Calculated properties

the study of doping limits (r2SCAN+rVV10, against HSE06's band edges) gives Cs2Cu2TiSe4 in No. 132 an n-type doping limit below the conduction band minimum of 0.32 eV, a p-type doping limit above the VBM of 0.06 eV and a min(n-type doping limit below CBM, p-type doping limit above VBM) of 0.06 eV.